Computed values

r2SCAN + SOC run on Pb4Zr3TiO12 (I4mm), holes finished: Seebeck coefficient at 900 K (doping 1e+18 per cm³) = 654 μV/K, Seebeck coefficient at 900 K (doping 1e+19 per cm³) = 456 μV/K, Seebeck coefficient at 900 K (doping 1e+20 per cm³) = 263 μV/K, Seebeck coefficient at 900 K (doping 1e+21 per cm³) = 108 μV/K
DFT (r2SCAN) run on gamma-TeO2 (#19) finished: thermal pressure at 300 K (a) = 1.0 MPa/K, thermal pressure at 300 K (b) = 1.9 MPa/K, thermal pressure at 300 K (c) = 1.2 MPa/K
r2SCAN+rVV10 run on CaYAgTe2Se (#63), for T = 300 K finished: lattice thermal conductivity (a) = 1.4 W/(m K), lattice thermal conductivity (b) = 0.91 W/(m K), lattice thermal conductivity (c) = 0.93 W/(m K)
DFT-PBEsol run on cubic Laves phase PuIr2 finished: plasma energy (carriers by spin, each) = 1.6 eV, states at Fermi level (carriers by spin, each) = 1.50 per eV per atom, electron phonon coupling lambda (carriers by spin, each) = 0.57, transport electron phonon coupling (carriers by spin, each) = 0.61
HSE06 + SOC run on Ag2HgSiTe2Se2 (#5), p-type carriers finished: highest power factor over relaxation time (with a coefficient of at least 100 microvolt per K, 300 K) = 8.4 ×10¹⁰ W/(m K² s)
DFT (r2SCAN) run on HoRhGe2 (Immm) finished: highest phonon energy = 34 meV
HSE06 + SOC run on ZnBeS2 (zinc beryllium sulfide) (#31), p-type carriers finished: highest power factor over relaxation time (300 K) = 9.2 ×10¹⁰ W/(m K² s), highest power factor over relaxation time (600 K) = 19 ×10¹⁰ W/(m K² s), highest power factor over relaxation time (900 K) = 42 ×10¹⁰ W/(m K² s)
DFT (r2SCAN) run on CrB-type TaB, for T = 600 K finished: cubic forces at classical thermal displacements percent of harmonic = 13, four phonon percent of heat carrying phonons scattering = 24, tunnelling percent of conductivity = 0.00